rev-vdW-DF2 run on solid Ga2(C7H10NO)2(Me)4 (C7H10NO has SMILES [O-]N=C1CC2CCC1C2), molecular crystal, space group C2/c, 2 formula units per primitive cell finished: mean Ga-O bond length = 1.946 Å, mean Ga-N bond length = 2.050 Å, mean Ga-C bond length = 1.980 Å, shortest intermolecular H-H contact = 2.08 Å, shortest intermolecular O-H contact = 2.44 Å, shortest intermolecular C-H contact = 2.84 Å
rev-vdW-DF2 run on solid Ga2(mmp)2(Me)4, molecular crystal, space group P21/c, 2 formula units per primitive cell, hypothetical packing copied from the In analogue finished: mean Ga-O bond length = 2.003 Å, mean Ga-C bond length = 1.977 Å, shortest intermolecular C-H contact = 2.76 Å, shortest intermolecular H-H contact = 2.26 Å, shortest intermolecular O-H contact = 2.65 Å, shortest intermolecular Ga-C contact = 4.28 Å